| crystal | space group | system | theory | remark | E_form [eV per atom] | lab value |
|---|---|---|---|---|---|---|
| La-Ir-Ga-Pb compound La2Ir4GaPb3 | P-4m2 | - | DFT-PBEsol | - | -0.22 | - |
| SrAu4Sb2 | R-3m | - | BEEF-vdW | doubtful: it includes the strain energy of another functional's geometry | -0.31 | - |
| HfTiVSe6 | P3m1 | - | vdW-DF-C09 | doubtful: it includes the strain energy of another functional's geometry | -1.09 | - |
| Hf2BiSb3 (hafnium bismuth antimonide) | Fmm2 | - | LAK | doubtful: it includes the strain energy of another functional's geometry | -0.18 | - |
| BaLaAgSe3 (barium lanthanum silver selenide) | P2_1/m | - | WC | doubtful: it includes the strain energy of another functional's geometry | -1.58 | - |
| Ag2CdGeSe2Te2 | Fmm2 | - | SCAN | doubtful: it includes the strain energy of another functional's geometry | -0.23 | - |
| InSe (indium selenide) | P6_3/mmc | wurtzite starting geometry | r2SCAN+D3(BJ) | - | -0.43 | InSe (rhombohedral, R3m): formation enthalpy = -118 kJ/mol (298 K) |
| La-Ga-Pb compound La6GaPb2 | Amm2 | - | hybrid DFT (HSE06) | - | -0.58 | - |
| Mn-Cu-Sn compound MnCu14Sn | P4/mmm | - | DFT (r2SCAN) | - | 0.02 | - |
| Pb2SrCaS4 (lead strontium calcium sulfide) | P2/m | - | DFT (LDA) | doubtful: it includes the strain energy of another functional's geometry | -1.43 | - |
| Co6NiPd | Pm | Pm order with 67% unlike pairs | DFT (r2SCAN) | - | 0.02 | - |
| Nb2SSeTe2 | P3m1 | - | rev-vdW-DF2 | - | -0.72 | - |